Simulation summary

According to SevenNet-l3i5 (machine-learned potential), Ti2Tl3 (Fdd2) (+1.2% shear strain between [001] and [010]) has an energy relative to the unstrained cell of 0.152 meV/atom and a shear stress of 0.180 GPa. At the rVV10 level, C20H12F2N4O4 (C2/c, no. 15) (+0.5% biaxial strain in the (100) plane) shows an energy relative to the unstrained cell of 0.036 meV/atom and a mean in-plane stress, positive in tension of 0.112 GPa. At the HSE06 level, full-Heusler Co2GeMn (+3% biaxial strain in the (001) plane) (remark: doubtful) shows an energy relative to the unstrained cell of 2.271 meV/atom and a mean in-plane stress, positive in tension of 2.376 GPa. At the SevenNet-0 (machine-learned potential) level, Al2GeSe (I-42d) (-0.8% biaxial strain in the (001) plane) shows an energy relative to the unstrained cell of 0.592 meV/atom and a mean in-plane stress, positive in tension of -0.495 GPa. At the SevenNet-0 (machine-learned potential) level, IrGe (Pnma) (+5.4% shear strain between [100] and [001]) shows an energy relative to the unstrained cell of 6.351 meV/atom and a shear stress of 2.417 GPa. According to Tersoff (force field), C3Si (Pmma, no. 51) (+4.5% biaxial strain in the (001) plane) (remark: doubtful: it relaxed to a cell whose proportions differ from the given one's by over 8%) has an energy relative to the unstrained cell of 210.6 meV/atom and a mean in-plane stress, positive in tension of 50.68 GPa. At the PBEsol level, BeCdHgSe3 (P3m1, no. 156) (+1% biaxial strain in the (0001) plane) shows an energy relative to the unstrained cell of 1.145 meV/atom and a mean in-plane stress, positive in tension of 0.821 GPa. At the EAM (force field) level, AlMg2Ni2 (Immm, no. 71) (+2.25% shear strain between [001] and [100]) (remark: doubtful: it relaxed to a cell whose proportions differ from the given one's by over 8%) shows an energy relative to the unstrained cell of 0.396 meV/atom and a shear stress of 0.319 GPa.